Simulation summary

| Formula | Symmetry | Functional | 5s-projected electron count per Sn site in the occupied bands | Barycentre of the filled part of the Sn 5s band referenced to the valence band edge E<sub>v</sub> [eV] | 5p-projected electron count per Sn site in the occupied bands | Barycentre of the filled part of the Sn 5p band referenced to the valence band edge E<sub>v</sub> [eV] | 4d-projected electron count per Mo site in the occupied bands | Barycentre of the filled part of the Mo 4d band referenced to the valence band edge E<sub>v</sub> [eV] |
|---|---|---|---|---|---|---|---|---|
| SnMo<sub>5</sub>O<sub>8</sub> (tin molybdenum oxide) | P2<sub>1</sub>/c, no. 14 | r2SCAN+U | 1.7 | -4.40 | 1.0 | -3.79 | 4.2 | -3.35 |